{"compound": "Co3Pd", "space_group": "P-3m1", "system": "+3% uniaxial strain along [0001], other dimensions held", "method": "MEAM (force field)", "strain energy per atom [meV/atom]": 11.72, "stress along the uniaxial loading direction (positive for tension) [GPa]": 9.869}
{"compound": "cesium peroxide", "space_group": "Immm, no. 71", "system": "(100) in-plane biaxial strain of -1%", "method": "PET-MAD-S 1.6 (machine-learned potential)", "strain energy per atom [meV/atom]": 0.961, "avg. in-plane stress (+ = tension) [GPa]": -0.544}
{"compound": "tetragonal CsAuI3", "space_group": "I4/mmm, no. 139", "system": "(100) in-plane biaxial strain of -1.2%", "method": "MACE-MPA-0+D3(BJ) (machine-learned potential)", "strain energy per atom [meV/atom]": 0.850, "avg. in-plane stress (+ = tension) [GPa]": -0.281}
{"compound": "Cu12Sn3Sb", "space_group": "Pmm2", "system": "+1.5% biaxial strain in the (001) plane", "method": "r²SCAN", "remark": "doubtful", "strain energy per atom [meV/atom]": 1.747}
{"compound": "VTiCN", "space_group": "P4/mmm, no. 123", "system": "-2% [001] uniaxial strain", "method": "PET-OMAD-S (machine-learned potential)", "strain energy per atom [meV/atom]": 6.998, "stress along the uniaxial loading direction (positive for tension) [GPa]": -12.89}
{"compound": "In3AlSb3As", "space_group": "Pm, no. 6", "system": "+1.2% [010] uniaxial strain", "method": "MACE-MPA-0 (machine-learned potential)", "strain energy per atom [meV/atom]": 0.739, "stress along the uniaxial loading direction (positive for tension) [GPa]": 0.604}
{"compound": "MnFePt2", "space_group": "I-4m2, no. 119", "system": "uniaxially strained by -1.5% along [001], zero transverse strain", "method": "MACE-MPA-0 (machine-learned potential)", "strain energy per atom [meV/atom]": 2.530, "stress along the uniaxial loading direction (positive for tension) [GPa]": -3.815}
{"compound": "TaNb3As2P2", "space_group": "Cm", "system": "+1% biaxial strain in the (001) plane", "method": "MACE-MPA-0 (machine-learned potential)", "strain energy per atom [meV/atom]": 3.406, "avg. in-plane stress (+ = tension) [GPa]": 3.241}
{"compound": "zinc-blende germanium carbide", "space_group": "F-43m, no. 216", "system": "(001) in-plane biaxial strain of -2%", "method": "GFN1-xTB (tight binding)", "strain energy per atom [meV/atom]": 9.259, "avg. in-plane stress (+ = tension) [GPa]": -6.112}
{"compound": "SnGe5", "space_group": "Imm2, no. 44", "system": "(100) in-plane biaxial strain of +0.8%", "method": "GFN1-xTB (tight binding)", "strain energy per atom [meV/atom]": 1.241, "avg. in-plane stress (+ = tension) [GPa]": 0.972}
{"compound": "MgCrO4", "space_group": "Cmcm", "system": "-2% uniaxial strain along [001]", "method": "PET-OMAD-S (machine-learned potential)", "strain energy per atom [meV/atom]": 1.261, "stress along the uniaxial loading direction (positive for tension) [GPa]": -1.797}
{"compound": "Cd2Zn6S7Se", "space_group": "P3m1, no. 156", "system": "(0001) in-plane biaxial strain of +1.6%", "method": "PET-OMAD-S (machine-learned potential)", "strain energy per atom [meV/atom]": 4.247, "avg. in-plane stress (+ = tension) [GPa]": 1.985}
{"compound": "GeSi2O6", "space_group": "C222, no. 21", "system": "(100) in-plane biaxial strain of +2.4%", "method": "r²SCAN", "strain energy per atom [meV/atom]": 9.400, "avg. in-plane stress (+ = tension) [GPa]": 4.340}
{"compound": "Si5GeN8", "space_group": "Cc, no. 9", "system": "-2.4% [100] uniaxial strain", "method": "PET-MAD-S 1.6 (machine-learned potential)", "strain energy per atom [meV/atom]": 6.284, "stress along the uniaxial loading direction (positive for tension) [GPa]": -7.778}
{"compound": "CaMgCl4", "space_group": "C2/m", "system": "-1% uniaxial strain along [010]", "method": "PBE+D3(BJ)", "strain energy per atom [meV/atom]": 0.387, "stress along the uniaxial loading direction (positive for tension) [GPa]": -0.502}
{"compound": "lithium oxide", "space_group": "Fm-3m, no. 225", "system": "(001) in-plane biaxial strain of +2.4%", "method": "r²SCAN+D3(BJ)", "strain energy per atom [meV/atom]": 6.689, "avg. in-plane stress (+ = tension) [GPa]": 5.543}
{"compound": "HgZnSTe", "space_group": "P3m1, no. 156", "system": "(0001) in-plane biaxial strain of +0.75%", "method": "GGA-PBEsol", "strain energy per atom [meV/atom]": 0.784, "avg. in-plane stress (+ = tension) [GPa]": 0.751}
{"compound": "K4ZnP2", "space_group": "R-3m, no. 166", "system": "+4.5% shear deformation between [0001] and [1-100]", "method": "GGA-PBE", "strain energy per atom [meV/atom]": 1.157, "tangential stress [GPa]": 0.240}
{"compound": "CoNi3Si4", "space_group": "R3", "system": "+2% uniaxial strain along [0001], other dimensions held", "method": "PET-MAD-S 1.6 (machine-learned potential)", "strain energy per atom [meV/atom]": 2.982, "stress along the uniaxial loading direction (positive for tension) [GPa]": 4.226}
{"compound": "HfNb2N3", "space_group": "I4/mmm, no. 139", "system": "(110) plane strained biaxially by +1.5%, remaining dimensions unchanged", "method": "MACE-MPA-0 (machine-learned potential)", "strain energy per atom [meV/atom]": 10.74, "avg. in-plane stress (+ = tension) [GPa]": 9.538}
{"compound": "Ga8P7As", "space_group": "R3", "system": "-2% biaxial strain in the (0001) plane", "method": "SevenNet-l3i5 (machine-learned potential)", "strain energy per atom [meV/atom]": 5.996, "avg. in-plane stress (+ = tension) [GPa]": -2.509}
{"compound": "HfZrNbN3", "space_group": "P3m1, no. 156", "system": "+4.5% [0001] uniaxial strain", "method": "PW91", "remark": "doubtful", "strain energy per atom [meV/atom]": 20.45}
{"compound": "Al4PAs3", "space_group": "R3m, no. 160", "system": "(0001) in-plane biaxial strain of -1.5%", "method": "DFT-LDA", "strain energy per atom [meV/atom]": 5.203, "avg. in-plane stress (+ = tension) [GPa]": -2.667}
{"compound": "Mo3WS5Se3", "space_group": "P3m1, no. 156", "system": "(0001) in-plane biaxial strain of +1.6%", "method": "PBE+D3(BJ)", "strain energy per atom [meV/atom]": 7.124, "avg. in-plane stress (+ = tension) [GPa]": 3.980}
{"compound": "K2TaNbO6", "space_group": "P4/mmm, no. 123", "system": "+1.8% shear deformation between [001] and [100]", "method": "PET-OMAD-S (machine-learned potential)", "strain energy per atom [meV/atom]": 1.173, "tangential stress [GPa]": 1.633}
{"compound": "Y2ScGaAlN5", "space_group": "Cm", "system": "-1.5% uniaxial strain along [100]", "method": "PET-OMAD-S (machine-learned potential)", "strain energy per atom [meV/atom]": 2.365, "stress along the uniaxial loading direction (positive for tension) [GPa]": -3.873}
{"compound": "Ga2SeS", "system": "2D form, in-plane εxx = εyy = +1%", "method": "CHGNet 0.3.0 (machine-learned potential)", "strain energy per atom [meV/atom]": 0.945, "average in-plane stress (tensile positive) [N/m]": 0.448}
{"compound": "GaAlP2", "space_group": "P3m1, no. 156", "system": "+1.5% [0001] uniaxial strain", "method": "GFN1-xTB (tight binding)", "strain energy per atom [meV/atom]": 2.000, "stress along the uniaxial loading direction (positive for tension) [GPa]": 1.934}
{"compound": "Cu2CdSnO4", "space_group": "C2/m, no. 12", "system": "(001) in-plane biaxial strain of +1%", "method": "PBEsol+U", "strain energy per atom [meV/atom]": 1.709, "avg. in-plane stress (+ = tension) [GPa]": 2.100}
{"compound": "Co3NiSi8", "space_group": "Cmmm", "system": "-1.5% biaxial strain in the (001) plane", "method": "GFN1-xTB (tight binding)", "strain energy per atom [meV/atom]": 3.703, "avg. in-plane stress (+ = tension) [GPa]": -3.266}
{"compound": "In3Se2S", "space_group": "Cm, no. 8", "system": "(001) in-plane biaxial strain of +3%", "method": "PBE+D3(BJ)", "strain energy per atom [meV/atom]": 11.43, "avg. in-plane stress (+ = tension) [GPa]": 2.068}
{"compound": "CdHgSe2", "space_group": "P-4m2", "system": "-4.5% biaxial strain in the (001) plane, other dimensions held", "method": "Stillinger-Weber (force field)", "strain energy per atom [meV/atom]": 44.83, "avg. in-plane stress (+ = tension) [GPa]": -6.198}